## m-hafnium oxide, V_O-mediated F_O diffusion, path: the lowest for long-range travel within one plane, charge +1
DFT-r2SCAN results
remark: a rival form or path lies close; it may have changed its form; not checked against measurements
migration barrier at +2% biaxial strain in the (001) plane: 2.888 eV

## HfZrO4 (space group Pc), Ga migration by the interstitial mechanism, an ordered alloy, path: the lowest for long-range travel along one line, charge +1
DFT-r2SCAN results
remark: a rival form or path lies close; it may have changed its form; not checked against measurements
migration barrier at +2% biaxial strain in the (001) plane: 1.160 eV

## IGZO (space group P2/m), diffusion of interstitial germanium, with its cations ordered, path: the lowest for long-range travel along one line, charge +2
DFT-r2SCAN results
remark: a rival form or path lies close; it may have changed its form; not checked against measurements
migration barrier at +2% biaxial strain in the (001) plane: 1.434 eV

## MnP-type NiSi (space group Pnma), C migration by the interstitial mechanism, path: the lowest for long-range travel along one line
DFT-PBEsol results
remark: a rival form or path lies close; it may have changed its form; not checked against measurements
migration barrier at +2% biaxial strain in the (001) plane: 0.923 eV